Simulation summary

Calculations on the (001) surface of CsHS2O7 in P-1 with r2SCAN+rVV10 yield an ionization energy of 8.6 eV.